DFT results

[r2SCAN meta-GGA] GeO8Si3 [Cmmm], Ag(Si) (site 1 of 2), 1 in 6 (remark: doubtful): net spin magnetic moment per cell = 0.500 μB, largest local spin magnetic moment μ_spin = 0.199 μB
[DFT (PBEsol)] Li2NbO6Ta [R3], V(Li) (q = 0) (site 1 of 2), 40-atom cell: net spin magnetic moment per cell = 0.998 μB, largest local spin magnetic moment μ_spin = 0.057 μB